DFT results

r²SCAN+rVV10 with HSE06 band edges run on SnSe(100) [Pnma] with a rhombohedral Al2O3(01-12) overlayer, coincidence cell 2 finished: valence band offset (Al2O3 relative to SnSe) = -3.62 eV, conduction band offset (Al2O3 relative to SnSe) = 3.59 eV
r²SCAN+rVV10 run on Fm-3m Pt(111) on P3121 Te(10-10) finished: d_min (film–substrate) = 2.55 Å, potential step due to the interface dipole = 1.23 eV
r²SCAN+rVV10 run on Pm-3m RuAl(100) on Pm-3m BaSnO3(100) (remark: this method failed a lab check: work of separation) finished: W_sep = 3.23 J m-2
r²SCAN+rVV10 run on antifluorite Ir2P(111)/hexagonal AlN(10-10), coincidence cell 2 (remark: this method failed a lab check: work of separation) finished: W_sep = 2.23 J m-2